First-principles data

| formula | symmetry | case | functional | displacement of P from the lattice site [Å] |
|---|---|---|---|---|
| alpha-Ga2O3 | R-3c, no. 167 | P_{O}, defect charge of -1 | r²SCAN | 0.05 |
| wurtzite BeO | P63mc | P on Be's site, charge +3 | r²SCAN | 0.01 |
| rutile GeO2 | P42/mnm | P on Ge's site, charge +1 | r²SCAN | 0.00 |
| alpha-Al2O3 | - | P_{O}, defect charge of -1 | r²SCAN | 0.13 |